DFT results

Calculations on the reaction C2H4(g) → C2H4* (addition to dangling bonds; one C atom bonds to each site) at the two atoms of one dimer (bare Si and bare Si) on Cl-terminated Si(001)-2×1 (except at the reaction site) (2.36 nm² surface cell) with r2SCAN+rVV10 yield a C-Si distance at the transition state (a bond that the reaction forms, shorter of two) of 2.10 Å and a C-Si distance at the transition state (a bond that the reaction forms, longer of two) of 2.92 Å.
With r2SCAN+rVV10, we obtain for the reaction BuCCH → C6H10(HO)* (in which the surface's Si-O bond parts, with what it took from the surface in brackets; BuCCH = 1-hexyne) on amorphous SiO2 with 4.1 OH/nm² (1.45 nm² surface unit cell) (remark: one patch of a glass that a learned potential made; the slab has a lower form) a C–Si separation at the saddle point for the bond that forms of 2.08 angstrom, a C–O separation at the saddle point for the bond that forms of 2.06 angstrom, a Si–O separation at the saddle point for the bond that breaks of 1.75 angstrom and a TS imaginary frequency (lower bound) of 357 1/cm.